Calculated properties

At the PBEsol level, a (001) film of NiFe (about 9 Å thick ({10-10} on the underlying hexagonal axes)) shows a theoretical band gap of 0.00 eV.